- cubic Mg8Rh4B (space group Fd-3m): r²SCAN unscreened Drude plasma frequency ħω_p 3.72 eV, −ε′/ε″ (633 nm) 0.37, total solar absorptance of an opaque surface 36 %, fraction of daylight transmitted by a 10-nm-thick film 27 %, mean imaginary part of the interband dielectric function from 800 to 2500 nm 36